First-principles data

Crystal; Symmetry; Method; Remark; Density of states N(E) averaged over approximately E_F ± 0.4 eV [states/eV per atom]
monoclinic MoNbS₂Se₂; Pm; DFT-LDA; doubtful; 0.498